Computed values

Ru (space group P63/mmc, no. 194), freestanding 0.68-nm-thick (11-20)-oriented thin film, 5-atomic-layer slab, ordered Cl adsorption on the top side at a coverage of 5 × 10¹⁴ atoms/cm²; DFT-r2SCAN (remark: magnetic here, unlike the bulk, perhaps spuriously); height of Cl above the film's highest atom 1.96 Å; shortest distance from adsorbed Cl to Ru 2.40 Å